When AlAsBiGa (R3m) is calculated with LDA, the unit cell dimension a is 4.206 Å and the c-axis lattice parameter is 20.71 Å.
When NiSiV (110) (F-43m) (9.6-Å-thick slab) is calculated with PET-OMat-S (machine-learned potential), the surface formation energy is 2.03 J/m^2.
We ran PBE on Ge_As (site 1 of 3) in As2B3Sb (Cm) (on 1 of 12 sublattice sites) and found that its unit cell dimension a is 6.092 Å, its lattice parameter b is 10.56 Å, its c-axis lattice parameter is 6.096 Å, its average distance from the impurity site to the 4 nearest atoms is 2.130 Å and its relative variation of the volume per atom is -0.079 %.
We ran PBE+D3(BJ) on Cd_Ga in GaIn3N4 (P-43m) (on 1 of 4 sublattice sites) and found that its theoretical HOMO-LUMO energy gap ΔEHL is 0.000 eV.
When 2H-CSi (11-20) (P63mc) (H-passivated thin film, t = 9.3 Å) is calculated with r²SCAN+D3(BJ), the CBM depth below vacuum is 2.00 eV.
We ran r²SCAN on La4Mn7CoGe4 (R3m) and found that its average DOS within approximately ±0.4 eV of the Fermi level is 0.764 states/eV per atom, its near-EF spin polarization is 1.75 % and its maximum site-projected spin moment is 2.275 μB.
When IrPt3 (P4/mmm) is calculated with LDA (remark: doubtful), the mean magnitude of the group velocity on the Fermi surface is 3.184 10⁵ m/s.
When Se_P in Ga4N3P (P-43m) (on 1 of 4 sublattice sites) is calculated with PBE (remark: doubtful: it includes the strain energy of another functional's geometry), the substitution energy is -0.01 eV.
When CdMgO8Zn6 (Cm) is calculated with PBE+D3 (remark: doubtful: it includes the strain energy of another functional's geometry), the formation energy from the elements is -1.55 eV per atom.
When the (100) surface of Ga2AlP3 (Imm2) (3.9 Å film) is calculated with PBE, the ionization potential is 5.62 eV.
When L12 PdPt3 is calculated with PET-OMat-S (machine-learned potential), the formation energy from the elements is -0.04 eV per atom.
We ran PBE+D3(BJ) on MoTe4W (Pmn21) and found that its average DOS within approximately ±0.4 eV of the Fermi level is 0.329 states/eV per atom.